First-principles data

| crystal | space group | case | method | remark | result |
|---|---|---|---|---|---|
| Zr2Al2O7 (amorphous) | - | reaction Al-O + H2O → Al-OH + H-O of one molecule with one Al-O bond, local environment of one typical 2.08 Å bond: 5 O around the attacked Al, 2 Al and 2 Zr around the departing O, with angles of 91°, 94° and 109° to the bond at the latter | r²SCAN on r²SCAN+rVV10 geometries | barely checked against measurements; a learned potential made the glass; other bonds change too; probably about 0.2 eV too low, to judge by coupled cluster on molecules; the search is unsure in glasses with a metal | reaction barrier measured from the free molecule and the empty glass 1.83 eV; reaction barrier measured from the molecule's most stable state beside the bond 0.69 eV |
| zinc-blende SiGe | - | oxygen–hydrogen complex (O_i–H_i), an ordered alloy, charge 0, spin 1/2, about Cs symmetry, nucleus: Si with 4 Ge at 2.38 to 2.40 Å, 2.38 Å from the atom with the most spin | DD-PBE0 on HSE06 geometries | this charge is never the stable one | Voronoi spin population of the atom 0.055 electrons |
| Al3Nb | I4/mmm | aluminum-site vacancy, 4d Wyckoff site of Al, TiAl3 structure type, Pearson symbol tI8 | r²SCAN + dilute-defect thermodynamics | not checked against measurements | E_f,eff (low T, stoichiometric composition) 2.44 eV |
| In substituting for one Co atom 1.9 Å beneath the (0001) surface of ferromagnetic Co | - | - | BEEF-vdW on rescaled rev-vdW-DF2 geometries | the same calculation in rev-vdW-DF2 missed its lab check on pure metals | substitution energy of In for Co (In referenced to gas-phase InH3 minus 3/2 H2, Co to ferromagnetic bulk Co) -0.63 eV; E_seg (vs. equivalent site 4.0 Å deep, negative when this site is preferred) 0.16 eV |
| reaction C2F5I(g) → C2F5(g) + I(g) | - | parent molecule: pentafluoroiodoethane | ωB97M-V//ωB97X-D3(BJ) | not checked against measurements | dissociation energy at 0 K 2.18 eV |
| H-covered Si(110) | - | reaction SiCl2(g) + H* → SiHCl2* (insertion in a surface bond) at a surface Si atom, 1.25 nm² cell | transition-state theory on ωB97M-V//r²SCAN+rVV10 with a CCSD(T) cluster correction | not checked against measurements | common logarithm of the barrier-crossing frequency per free site, in s⁻¹, from the gas at 1 Torr and 400 °C -1.8; common logarithm of the barrier-crossing frequency per free site, in s⁻¹, from the gas at 1 Torr and 600 °C -1.0; common logarithm of the barrier-crossing frequency per free site, in s⁻¹, from the gas at 1 Torr and 800 °C -0.5; common logarithm of the barrier-crossing frequency per free site, in s⁻¹, from the gas at 1 Torr and 1000 °C -0.1; log₁₀ of the first-order rate constant for reaction from the adsorbed state, in s⁻¹, at 400 °C 6.9; log₁₀ of the first-order rate constant for reaction from the adsorbed state, in s⁻¹, at 600 °C 8.1 |
| gaseous MoO2(OH) | - | name: hydroxodioxomolybdenum | PBE0-D3(BJ)//ωB97X-D3(BJ) | not checked against measurements | vertical IP 9.33 eV; adiabatic ionization potential 8.98 eV; EA (vertical) 1.56 eV; adiabatic electron affinity Eea 1.76 eV; vertical detachment energy of the anion 1.89 eV |
| H2O on clean ZrN(100) | - | undissociated, 0.73 molecules/nm² | RPBE | the same calculation in r2SCAN+rVV10 missed its lab check; the program warned about an electronic state | adsorption energy E_ads (negative = exothermic) -0.33 eV |
| a regular Si-N bond near the interface of nitrided SiO2 on Si(001) | - | 1.5 Å into the amorphous SiO2 from interface 1, total charge 0, reaction: Si-N + H2 → Si-H + H-N | r2SCAN | one path at one site in one model; may include a change elsewhere in the stack; the reactants have a lower arrangement; not checked against measurements | initial-state energy, EIS, with the lone neutral site and H2 in the gas phase as the energy zero 0.40 eV |
| amorphous In-Ga oxide (In:Ga = 1:1) | - | O atom (bonded to 4 In; 3.72 Å from the defect) (the higher in coupling of 2 such) at interstitial H (charge -1; as a hydroxyl; nearest metals In at 2.7 Å, In at 2.7 Å, Ga at 2.9 Å, In at 3.0 Å and In at 3.0 Å) | r2SCAN | such values missed their lab check; a learned potential made the glass; metals trap two of the electrons, and in HSE06 such forms are almost never as stable as charge +1 | electric quadrupole coupling constant C_Q of the O-17 nucleus -1.15 MHz; electric-field-gradient (EFG) asymmetry η 0.60 |
| O–Si bond cleavage in SiO* to form O* and Si* on Ni-terminated δ-Ni2Si(100) (axis convention b < a < c) | - | - | harmonic transition-state theory on rev-vdW-DF2 | this method missed its lab check on barriers | base-10 logarithm of the forward reaction rate constant in s⁻¹ at 200 °C 5.0; base-10 logarithm of the forward reaction rate constant in s⁻¹ at 300 °C 6.4; base-10 logarithm of the forward reaction rate constant in s⁻¹ at 400 °C 7.4; log10 of the reaction probability per incident gas molecule at 300 °C 0.0 |
| β-Si3N4(0001) surface with 6.0 NH2 groups and 6.0 NH groups per nm² | - | etch step (*N)ZrF3 + HF(g) → *NH + ZrF4(g) (HF breaking the last Zr-N back bond; once the site has reacted with 2 HF; Zr in place of the reacting Si atom; the site also has a dative bond to *NH2), simulation box with 1.50 nm² in-plane area | HSE06-D3(BJ)//r²SCAN+rVV10 | - | E_LUMO − E_vac of the slab (after the step, any gaseous product desorbed) -0.73 eV |
| B replacing Ga at the 180° (21-30) DW in wurtzite-phase GaN | - | IDB* structure, kink-kink separation 2.5 cells, kink-mediated wall motion using the existing kinks, defect charge state q = 0, areal density 1/(87 Å²) on the wall | r²SCAN on r²SCAN+rVV10 geometries | not checked against measurements | defect binding energy at the domain wall, where positive values favor binding 0.270 eV; magnitude of the defect energy difference between the two domains 0.000 eV |
| amorphous SiO2 with 4.1 OH per nm² | - | reaction O-[C3H9Si]* + ZrCl4 → O-ZrCl3* + [C3H9Si]Cl at a full inhibitor layer of (dimethylamino)trimethylsilane (bound by SiMe3(NMe2) + H* → SiC3H9* + C2H7N; 2.8 per nm²), less one molecule per cell,, 1.45 nm² cell, gas at 10 Pa | transition-state theory on optB88-vdW//r²SCAN+rVV10 | not checked against measurements; one patch of a glass that a learned potential made; the slab has a lower form; with estimated vibrations | log10(k/s⁻¹) from the adsorbed state at 250 °C -3.4 |
| amorphous Al2O3 with 7.2 OH per nm² | - | reaction O-H* + PCl3 → O-PCl2* + HCl, 1.11 nm² cell, gas at 10 Pa | transition-state theory on optB88-vdW//r²SCAN+rVV10 | r2SCAN+rVV10 missed its lab check on sticking probabilities; a lower path may exist; includes a surface proton's move; one patch of a glass that a learned potential made; other bonds change too; the slab has a lower form | kB T² d ln k/dT for the reaction from the adsorbed state at 250 °C 0.81 eV; log10(k/s⁻¹) from the adsorbed state at 250 °C 4.2 |
| an isolated pair of neutral He and Fe atoms | - | lowest electronic state found | scalar-relativistic r²SCAN | - | highest occupied orbital eigenvalue εH at 2 Å -4.07 eV; highest occupied orbital eigenvalue εH at 2.2 Å -4.15 eV; highest occupied orbital eigenvalue εH at 2.4 Å -4.24 eV; highest occupied orbital eigenvalue εH at 2.6 Å -4.31 eV; highest occupied orbital eigenvalue εH at 2.8 Å -4.37 eV; highest occupied orbital eigenvalue εH at 3 Å -4.41 eV |